Computed values

The neutral O vacancy in InGeO₃ in P3̄1m, #162 was studied in r2SCAN, where its total magnetic moment change ΔM upon vacancy formation equals 0.00 μB. A neutral S vacancy in Ca8As2S5 in Cmc21 was studied in r2SCAN, where its total magnetic moment change ΔM upon vacancy formation equals 0.00 μB.